First-principles data

Within GGA-PBE, BaGaSnH in No. 156 (remark: doubtful: the gap is so narrow that the bands may be crossed or inverted) is found to have a calculated Eg (direct) of 0.070 eV.
Within GW (G0W0 from PBE), rock-salt LiCl in Fm-3m is found to have a calculated Eg (direct) of 9.140 eV. Experiment gives it a band gap of 9.5 eV (approximate, exciton absorption not clearly separated, optical absorption).
Within optB88-vdW, GaAlN2 in No. 123 (-3% uniaxial strain along [001]) is found to have a calculated Eg (direct) of 1.687 eV.
Within HSE06@PBE, rock-salt BaSe in No. 225 is found to have a calculated Eg (direct) of 2.957 eV. Measurements on it find a smallest direct gap of 3.66 eV (NaCl type, single crystal, 2 K, direct gap at X point).